| compound | functional | remark | result |
|---|---|---|---|
| the gas-phase ligand exchange SiH2ClCH2CH3 + Zn(C2H5)2 → SiH2(CH2CH3)2 + Zn(C2H5)Cl | ωB97M-V//ωB97X-D3(BJ) | not checked against measurements | enthalpy of reaction at 298 K -68.1 kJ mol⁻¹; ΔG_rxn (100 °C, 1 bar) -61.7 kJ mol⁻¹; ΔG_rxn (200 °C, 1 bar) -60.2 kJ mol⁻¹; ΔG_rxn (300 °C, 1 bar) -58.7 kJ mol⁻¹; ΔG_rxn (400 °C, 1 bar) -57.2 kJ mol⁻¹ |
| the gas-phase oxidative addition Pt(CH3)2(CO) + HBr → PtH(CH3)2Br(CO) | r²SCAN-D4//ωB97X-D3(BJ) | the same calculation in ωB97M-V missed its lab check on transition metals' reaction enthalpies; a species has a lower, rearranged form | enthalpy of reaction at 298 K -71.4 kJ mol⁻¹ |
| the gas-phase ligand exchange TiHF3 + SiH4 → TiH2F2 + SiH3F | PW6B95-D3(BJ)//ωB97X-D3(BJ) | not checked against measurements | enthalpy of reaction at 298 K 94.0 kJ mol⁻¹ |
| the gas-phase ligand exchange SiH2F2 + AlH3 → SiH3F + AlH2F | r²SCAN-D4//ωB97X-D3(BJ) | not checked against measurements | enthalpy of reaction at 298 K -37.9 kJ mol⁻¹ |